## wurtzite-derived orthorhombic SnZnN<sub>2</sub> (Pna2<sub>1</sub>)
r2SCAN meta-GGA results
computed E<sub>g</sub> (direct): 0.53 eV
computed energy gap including spin-orbit interaction: 0.53 eV

## Al<sub>3</sub>InPd<sub>4</sub>La<sub>2</sub> (P-4m2)
r2SCAN meta-GGA results
V/N: 20.5 Å3/atom

## Cr<sub>2</sub>MnSe<sub>4</sub> (Fd-3m)
HSE06 hybrid DFT results
computed band gap: 1.07 eV

## RbErSeO<sub>3</sub>Cl<sub>2</sub> (P2<sub>1</sub>/c)
r2SCAN meta-GGA results
density of states effective mass for electrons: 7.6 m_0
effective density of states for electrons at T = 300 K: 5.3e+20 cm^-3
ΔE to next CB: 0.00 eV
effective mass of a hole (m*<sub>h</sub>): 14 m_0
valence band DOS mass: 15 m_0
300 K effective density of valence-band states N<sub>V</sub>: 1.5e+21 cm^-3

## PaAgNa<sub>2</sub>Cl<sub>8</sub> (P2/m)
r2SCAN+rVV10 results
mean Bader charge on sodium atoms: 0.89 e
mean Bader charge on silver atoms: 0.60 e
mean Bader charge on protactinium atoms: 2.67 e
mean Bader charge on chlorine atoms: -0.63 e

## TaFeCa<sub>2</sub>O<sub>6</sub> (P2<sub>1</sub>/c)
r2SCAN+U results
density of states effective mass for electrons: 5.0 m_0
effective density of states for electrons at T = 300 K: 2.8e+20 cm^-3
energy difference from the first conduction band to the next with the same spin: 0.00 eV
effective mass of a hole (m*<sub>h</sub>): 3.6 m_0
valence band DOS mass: 3.9 m_0
300 K effective density of valence-band states N<sub>V</sub>: 1.9e+20 cm^-3

## VScGe (P4/nmm)
r2SCAN meta-GGA results
imaginary part of the interband dielectric function at 0.5 eV: 21
imaginary part of the interband dielectric function at 0.75 eV: 19
imaginary part of the interband dielectric function at 1 eV: 21
imaginary part of the interband dielectric function at 1.25 eV: 28
imaginary part of the interband dielectric function at 1.5 eV: 27
imaginary part of the interband dielectric function at 2 eV: 21

## Li<sub>6</sub>HoB<sub>3</sub>O<sub>9</sub> (P2<sub>1</sub>/c)
r2SCAN meta-GGA results
elastic modulus c<sub>11</sub>: 160 GPa
elastic modulus c<sub>12</sub>: 60.6 GPa
elastic modulus c<sub>13</sub>: 49.1 GPa
elastic modulus c<sub>22</sub>: 151 GPa
elastic modulus c<sub>23</sub>: 56.8 GPa
elastic modulus c<sub>33</sub>: 135 GPa

## TmTbTl<sub>2</sub>S<sub>4</sub> (P2/m)
r2SCAN+rVV10 results
VB1–VB2 splitting: 0.84 eV

## In<sub>2</sub>Pt<sub>7</sub>MgP<sub>2</sub> (I4/mmm)
r2SCAN meta-GGA results
Pt 5d PDOS per atom integrated over occupied states: 8.9
centroid of the occupied Pt 5d PDOS (E<sub>F</sub> = 0): -3.44 eV
In 5s PDOS per atom integrated over occupied states: 1.3
centroid of the occupied In 5s PDOS (E<sub>F</sub> = 0): -5.33 eV
In 5p PDOS per atom integrated over occupied states: 1.8
centroid of the occupied In 5p PDOS (E<sub>F</sub> = 0): -3.41 eV

## NiMn<sub>3</sub>Mo<sub>2</sub> (P6<sub>3</sub>/mmc)
r2SCAN meta-GGA results
modulus of elasticity in shear: 102 GPa
modulus of elasticity in tension: 253 GPa
lateral contraction ratio ν: 0.23
D<sub>calc</sub>: 8.66 g/cm3
bulk modulus under hydrostatic loading: 156 GPa
A<sub>U</sub>: 0.08

## Pt<sub>7</sub>Rh<sub>5</sub> (C2/m)
r2SCAN meta-GGA results
maximum ρλ over the transport axes: 5.98 ×10⁻¹⁶ Ω m²
current spin polarization: 3 %

## Ir<sub>2</sub>HfY (P4/mmm)
r2SCAN meta-GGA results
modulus of elasticity in shear: 58.8 GPa
modulus of elasticity in tension: 158 GPa
lateral contraction ratio ν: 0.34
D<sub>calc</sub>: 14.5 g/cm3
bulk modulus under hydrostatic loading: 168 GPa
A<sub>U</sub>: 0.04

## chalcopyrite AgGaS2 (I-42d)
GW (G₀W₀@r2SCAN) results
computed band gap: 2.36 eV
lab value: band gap 2.6 eV

## Rh10As4P (R-3m)
r2SCAN meta-GGA results
Re ε<sub>r</sub> at 633 nm wavelength: 1.2
optical dielectric constant (imaginary part, 633 nm): 16

## RbUBS4 (P21/m)
r2SCAN shifted to the HSE06 gap results
n<sub>∞</sub>: 2.30
electronic contribution to the dielectric constant: 5.27
n(589 nm): 2.52
zero-frequency electronic birefringence Δn(0): 0.196
birefringence (λ = 589 nm): 0.334
threshold energy for direct absorption of 1 per micrometer: 2.15 eV

## Ca<sub>2</sub>SiO<sub>3</sub>Cl<sub>2</sub> (I4/m)
r2SCAN meta-GGA results
EFG V<sub>zz</sub> (Ca): 3.82 ×10²¹ V/m²
η<sub>Q</sub>(Ca): 0.57
modulus of the calcium nuclear quadrupole coupling e²Qq/h: 3.77 MHz
highest zero-field quadrupole resonance frequency of the Ca nuclei: 0.780 MHz
EFG V<sub>zz</sub> (Si): -5.06 ×10²¹ V/m²
η<sub>Q</sub>(Si): 0.30

## NiCu2Au4 (I4/mmm)
r2SCAN meta-GGA results
density of states at the Fermi level with spin-orbit coupling: 0.39 per eV per atom

## RbK4H5 (C2/m)
HSE06 hybrid DFT results
computed band gap: 4.32 eV

## U<sub>2</sub>CeTl<sub>2</sub>Se<sub>6</sub> (C2/m)
r2SCAN+rVV10 results
average QTAIM atomic volume of Tl: 32.7 Å3
average QTAIM atomic volume of Ce: 21.5 Å3
average QTAIM atomic volume of U: 21.8 Å3
average QTAIM atomic volume of Se: 36.5 Å3

## GaAgAu<sub>2</sub> (P4/mmm)
r2SCAN meta-GGA results
formation enthalpy: -0.06 eV/atom

## Nb<sub>5</sub>Ca<sub>3</sub>Ba<sub>8</sub>O<sub>24</sub> (I4/mmm)
r2SCAN meta-GGA results
D(E<sub>F</sub>): 0.24 per eV per atom

## C<sub>14</sub>H<sub>14</sub>O<sub>3</sub> (P2<sub>1</sub>)
HSE06 hybrid DFT results
computed band gap: 3.81 eV

## Ir<sub>2</sub>SrBa (Amm2)
r2SCAN meta-GGA results
D(E<sub>F</sub>): 0.42 per eV per atom